Calculated properties

Q: What does PET-MAD-S 1.6 (machine-learned potential) give for a (11-20) slab of ordered In0.5Ga0.5Sb [P3m1, trigonal] (6.7 Å thick film)?
A: The surface energy per unit area is 0.45 J m-2.

Task: estimate the PBEsol result for a (001) slab of α-LaC2 (6.5 Å thick film).
Answer: surface energy per unit area 0.88 J m-2

Q: What does optB88-vdW give for the (100) surface of SnSi2CGe2 [Imm2] (3.6 Å film) (remark: doubtful: it includes the strain energy of another functional's geometry)?
A: The surface energy per unit area is 0.77 J m-2.

Experimentally, Au (Fm-3m) has a mean surface energy of 1.41 J/m² (near melting point).
Q: What does EAM (force field) give for the (0001) surface of hcp Au [P63/mmc] (7.2 Å film)?
A: The surface energy per unit area is 1.17 J m-2.

Task: estimate the PBE result for a (001) slab of PdSeS [P2_1/c, monoclinic] (8.4 Å thick film) (remark: doubtful: it includes the strain energy of another functional's geometry).
Answer: surface energy per unit area 0.50 J m-2

Q: What does MACE-MPA-0 (machine-learned potential) give for the (001) surface of CoCrSi2 [P21] (9.1 Å film)?
A: The surface energy per unit area is 2.06 J m-2.

Experimentally, the (001) surface of KCl (Fm-3m) has a surface energy of 0.11 J/m² (single crystal, (001) face, 298 K, in air, cleavage).
Q: What does LDA give for a (001) slab of rocksalt KCl [Fm-3m, cubic] (18.7 Å thick film)?
A: The surface energy per unit area is 0.20 J m-2.

Task: estimate the PBEsol result for the (100) surface of PtPdSi2 [Pmn21] (3.5 Å film).
Answer: surface energy per unit area 1.43 J m-2